Computed values

Calculations on the Ni(111)-mediated cleavage SiH2OCH(CH2N(CH3)2)(CH3)_ads → dmap_ads + SiH2_ads (dmap: 1-dimethylamino-2-propoxide) with harmonic transition-state theory on optB88-vdW//rev-vdW-DF2 (remark: the same calculation in rev-vdW-DF2 missed its lab check on barriers) yield a log10 of the forward rate coefficient in s⁻¹ at 200 °C of 4.4, a log10 of the forward rate coefficient in s⁻¹ at 300 °C of 5.9, a log10 of the forward rate coefficient in s⁻¹ at 400 °C of 7.0 and a log10 of the backward rate constant in site⁻¹ s⁻¹ at 300 °C and unit coverages of 6.9.

With harmonic transition-state theory on rev-vdW-DF2, we obtain for the reaction Ru(CH2CHCH2)2(cod)* → Ru(CH2CHCH2)2* + cod* on Ru(0001) (cod: 1,5-cyclooctadiene) (remark: this method missed its lab check on barriers; it probably has a faster way to split; only an estimate, as no saddle converged) a log10 of the forward rate coefficient in s⁻¹ at 200 °C of -1.1, a log10 of the forward rate coefficient in s⁻¹ at 300 °C of 1.6, a log10 of the forward rate coefficient in s⁻¹ at 400 °C of 3.6, a log10 of the backward rate constant in site⁻¹ s⁻¹ at 300 °C and unit coverages of -23.0 and a base-10 logarithm of the reactive sticking coefficient at 300 °C of -2.6.

Calculations on the reaction SiCH3* + H* → CH4* + Si* on Mo(110) with harmonic transition-state theory on optB88-vdW//rev-vdW-DF2 (remark: the same calculation in rev-vdW-DF2 missed its lab check on barriers; only an estimate, as no saddle converged) yield a log10 of the forward reaction rate per site in s⁻¹ at unit coverages and 200 °C of -4.6, a log10 of the forward reaction rate per site in s⁻¹ at unit coverages and 300 °C of -1.7, a log10 of the forward reaction rate per site in s⁻¹ at unit coverages and 400 °C of 0.3 and a log10 of the backward rate constant in site⁻¹ s⁻¹ at 300 °C and unit coverages of 2.8.

Calculations on the reaction Ir(Me-amd)(CO)2* → Ir(CO)2* + Me-amd* on Si-terminated IrSi(011) (axes b < a < c) (Me-amd: N,N'-dimethylacetamidinate) with harmonic transition-state theory on RPBE//rev-vdW-DF2 yield a log10 of the forward rate coefficient in s⁻¹ at 200 °C of 10.0, a log10 of the forward rate coefficient in s⁻¹ at 300 °C of 10.5, a log10 of the forward rate coefficient in s⁻¹ at 400 °C of 10.8, a log10 of the backward rate constant in site⁻¹ s⁻¹ at 300 °C and unit coverages of -2.0 and a base-10 logarithm of the reactive sticking coefficient at 300 °C of 0.0.